Compound; Symmetry; System; Theory; Remark; Result
Hf₃ZrC₂Sn₂; P3m1; -; r²SCAN; -; D(E) averaged from about 0.2 eV below to about 0.2 eV above E_F 0.363 states/eV per atom
HfCr₃; C2/m; -; mBEEF; -; D(E) averaged from about 0.4 eV below to about 0.4 eV above E_F 0.800 states/eV per atom
NiTeO4; P-1; neutral Te-on-Ni antisite, 36-atom cell; HLE17; doubtful: the moment doesn't fit the electron count, so bands are partly filled on this k-mesh; "total spin magnetic moment of the cell 2.216 Bohr magnetons; maximum atom-resolved spin moment 1.588 Bohr magnetons"
BaSr₂Ca₃; P4/mmm; -; PET-MAD-S 1.6 (machine-learned potential); doubtful: it relaxed to a cell whose proportions differ from the given one's by over 8%; V/N 50.5 A^3/atom
LaYO₂; R3̄m; (112̄0)-oriented surface, 13.4 Å thick layer; HSE12s; doubtful: it includes the strain energy of another functional's geometry; E_surf 0.85 J/m^2
CaTlTeI; -; Br substitutional on I in a sheet, site fraction 1/9; HSE; doubtful; VBM depth below vacuum 6.44 eV
In2GaP2Sb; I-4m2; (100) surface, 4.2 Å film; r²SCAN; -; VBM depth below vacuum 4.70 eV
Ba₃Ag₂Sn₂; C2/m; (010)-oriented surface, 7.4 Å thick layer; r²SCAN; -; D(E) averaged from about 0.2 eV below to about 0.2 eV above E_F 0.643 states/eV per atom
SrGaAlS₄; P4/nbm; (100)-oriented surface, 11.0 Å thick layer; HSE12s+SOC; -; VBM depth below vacuum 7.20 eV
Ge6C; R3m; neutral C vacancy (site 1 of 2), 42-atom cell; r²SCAN; -; "average outward displacement of the defect's nearest neighbors -1.314 Å; maximum host-atom displacement 1.314 Å"
Ca₂NiSn₂; C2/m; neutral missing Ni atom, supercell size: 30 atoms, reference: pure elements; GGA-PBEsol; -; E_f 1.00 eV
AsP; P3m1; isolated sheet, 4-layer slab; HISS; doubtful: this k-mesh is coarse for a metal; VBM depth below vacuum 6.08 eV
Pb₆SnTe₇; R3̄; Cl substitutional on Te (next to 5 Pb and 1 Sn), site fraction 1/14; EV93; doubtful: the cells may differ in a second way, such as a distortion that only some of them made, so their differences needn't come from the stated change; computed maximum gap around the Fermi energy 0.989 eV
MnFe4Co3; R-3m; -; r²SCAN; -; "lattice parameter along the a axis 8.038 Å; unit-cell parameter c 4.948 Å"
LaRhGa; P6̄2m; (101̄0)-oriented surface, 12.3 Å thick layer; MS-PBEl; doubtful: it includes the strain energy of another functional's geometry; E_surf 1.08 J/m^2
TaMnFeSn; F-43m; (110) surface, 10.7 Å film; GGA-PBEsol; -; net magnetization 0.39 μB per atom
Er2Ru3AuSn2; P-4m2; -; PET-OMat-S (machine-learned potential); -; formation energy -0.41 eV per atom
Ba2Ag2SeTeF2; P4mm; -; GGA-PBEsol; -; V/N 22.9 A^3/atom
Au3ZnSn3; R-3; -; sX-LDA; -; computed bandgap energy 0.00 eV
Ba₃SrAs; R3̄m; -; r2SCAN+SOC; -; D(E) averaged from about 0.4 eV below to about 0.4 eV above E_F 1.026 states/eV per atom
NbNiSn; P6₃/mmc; neutral missing Ni atom, cell size N_atoms = 36; r²SCAN; -; "average outward displacement of the defect's nearest neighbors -0.189 Å; maximum host-atom displacement 0.238 Å"
SnPb₄Se₅S; C2/m; -; r²SCAN; -; "mean Sn–neighbor distance (6 nearest neighbors) 2.821 Å; mean Pb–neighbor distance (6 nearest neighbors) 3.043 Å"
Rb4SSe; P4/mmm; (101) surface, 4.5 Å film; r²SCAN; -; VBM depth below vacuum 3.01 eV
MgCdZnTe₃; Imm2; -; LDA; doubtful: it includes the strain energy of another functional's geometry; formation energy -0.43 eV per atom